[HSE06@PBE] SnSiO4 in Cmmm, orthorhombic: calculated minimum direct energy gap = 4.031 eV
[DFT (r2SCAN)] Nb2O5, neutral O vacancy (site 4 of 5) in a sheet, 28-atom cell (remark: doubtful): net spin magnetisation per cell = 2 Bohr magnetons
[DFT (PBEsol)] (1 0 0) PtIrGeSi surface in Pmn21, orthorhombic, film thickness 7.2 Å: electron work function = 4.90 eV
[DFT (PBEsol)] CdMgCa2N2I2 in Cmm2, orthorhombic: a = 7.619 Å, cell length b = 7.970 Å, cell length c = 6.687 Å
[DFT (PBE)] AsSbSTe2, sheet, under +1.6% of biaxial strain in its plane (remark: doubtful): electron affinity (EA) = 4.76 eV
[DFT (PBEsol)] (11-20) Al2CS surface in R3m, rhombohedral, film thickness 6.8 Å: γ_surf = 1.17 J/m²
[DFT (PBE)] scandium indium aluminum nitride Sc2InAlN4 in Pmmm, orthorhombic: calculated max. energy gap near E_F = 0.863 eV, calculated HOMO-LUMO energy gap ΔE_HL = 0.863 eV
[vdW-DF2] β-Ni4Mo: DOS within ~0.2 eV of E_F = 1.145 states/eV per atom
[DFT (PBE)] Pt3TeSe5 in P3m1, trigonal: DOS within ~0.4 eV of E_F = 0.294 states/eV per atom
[DFT-LDA] Bi3SbTe6 in Pm, sheet, 2 layers: calculated band-gap energy = 0.44 eV
[rVV10] tungsten telluride WTe2 in R3m, rhombohedral, freestanding sheet, 3L: energy of cleavage = 0.46 J/m²
[PBE+D3(BJ)] (11-20) Si2CGe surface in R3m, rhombohedral, film thickness 10.0 Å: calculated band-gap energy = 0.00 eV
[PET-MAD-S 1.6 (machine-learned potential)] WTaS2Se2 in P-6m2, hexagonal, In-for-Ta substitution, 1 of 4 replaced (remark: doubtful: it includes the strain energy of another functional's geometry): substitution energy E_sub = 3.52 eV
[DFT-LDA] BaSrRu2O6 in Amm2, neutral Ru interstitial, 30-atom cell: DOS within ~0.4 eV of E_F = 0.440 states/eV per atom
[DFT (PBEsol)] Ru-Rh compound RuRh in C2, monoclinic, (1 0 0) surface, film thickness 9.1 Å: electron work function = 4.86 eV
[optB88-vdW] indium antimonide InSb, (1 1 0) surface, film thickness 6.9 Å: electron affinity (EA) = 4.31 eV [experiment: electron affinity = 4.59 eV (single crystal, (110) face, photoelectric threshold minus gap)]
[SevenNet-l3i5 (machine-learned potential)] Li2TaNbO6 in R-3: bulk modulus B = 138 GPa
[revTPSS] Na3AsSe4 in P-421c, tetragonal (remark: doubtful: it includes the strain energy of another functional's geometry): formation enthalpy = -0.76 eV atom⁻¹
[GFN1-xTB (tight binding)] In2PAs in Pmn21, orthorhombic: shear modulus (VRH average) = 19.12 GPa, Young's modulus (Voigt–Reuss–Hill average) = 51.83 GPa
[revPBE] (0 0 1) B1 TaC surface, film thickness 9.0 Å (remark: doubtful: it includes the strain energy of another functional's geometry): γ_surf = 1.45 J/m² [experiment: TaC (phase not stated): mean surface energy = 1.29 J/m² (1373 K)]
[DFT (r2SCAN)] (1 1 0) B2 MoW surface, film thickness 8.9 Å: mean nearest-neighbour distance = 2.670 Å, distance between the top and bottom atomic planes of the slab = 6.601 Å, smallest interatomic separation = 2.658 Å
[DFT (r2SCAN)] AlIn7As6Sb2 in Pm, monoclinic, neutral In vacancy (site 1 of 7), simulation box of 32 atoms: mean outward NN displacement Δr around the defect = -0.248 Å, max. displacement of host atoms = 0.391 Å
[DFT (PBEsol)] (11-20) Al2NP surface in P3m1, trigonal, film thickness 3.5 Å: mean nearest-neighbour distance = 1.915 Å, distance between the top and bottom atomic planes of the slab = 2.784 Å, smallest interatomic separation = 1.784 Å
[MACE-MPA-0 (machine-learned potential)] titanium tantalum aluminum carbide Ti3Ta3Al2C4 in P3m1, trigonal, Zr-for-Ti substitution (site 3 of 3), 1 of 12 replaced: substitution energy E_sub = 0.31 eV